First-principles data

crystal, space group, functional, formation energy [eV/atom]
Ag₃CuF₈, "R-3m, rhombohedral", vdW-DF2, -1.66